Simulation summary

rhombohedral BaTl2MoWO8 (R3m, rhombohedral)
functional: DFT-r2SCAN
me*: 1.72 mₑ

CaAu2GeS2Se2 (C2), -1.2% biaxial strain in the (100) plane
functional: rev-vdW-DF2
me*: 0.31 mₑ

tetragonal Ag2AlGaSe4 (I-4, tetragonal), +1.6% biaxial strain parallel to (001)
functional: DFT-r2SCAN
me*: 0.13 mₑ

monoclinic Cu4Al2InBS8 (C2, monoclinic), +1% biaxial strain parallel to (001)
functional: SCAN
me*: 0.24 mₑ

monoclinic germanium disulfide (P21/c, monoclinic), using the SiS2 cell parameters
functional: r²SCAN+D3(BJ)
me*: 0.64 mₑ

orthorhombic beryllium silicon nitride (Pna21, orthorhombic), +1.5% biaxial strain parallel to (001)
functional: DFT-r2SCAN
me*: 0.48 mₑ

orthorhombic Rb8AgAuBr6 (Immm, orthorhombic)
functional: DFT-r2SCAN
remark: doubtful
me*: 0.78 mₑ

cubic Cs2AgRhCl6 (Fm-3m, cubic), using the Rb2AgRhCl6 cell parameters
functional: OFR2
me*: 0.44 mₑ

orthorhombic carbon diselenide (Cmce, orthorhombic), at 3 gigapascals
functional: rVV10
me*: 0.68 mₑ

trigonal Zr3S2Se4 (P3m1, trigonal)
functional: mBEEF
me*: 0.59 mₑ

tetragonal strontium orthostannate (P42/ncm, tetragonal), +1.2% biaxial strain parallel to (001)
functional: DFT-PBEsol
me*: 0.39 mₑ

orthorhombic Li5NI2 (Immm, orthorhombic)
functional: LAK
remark: doubtful
me*: 0.35 mₑ